Computed values

Within r2SCAN meta-GGA, the CsCl-type NiAl(110) / about 10 Å of melt-quenched Ti3SiN4 / CsCl-type NiAl(110) junction (ground state among 3 small samples only, first-named layer at the bottom, close-packed rows parallel across the stack) (remark: this method missed its lab check; a learned potential made the glass; it has moments that may be an artifact) is found to have a W_sep,rigid at the weakest cut of 2.62 J m-2, a work of separation with relaxation, at the weakest rigid cut of 1.98 J m-2, a rigid work of separation (between the lower NiAl and the Ti3SiN4) of 3.76 J/m² and a rigid work of separation (between the Ti3SiN4 and the upper NiAl) of 2.92 J/m².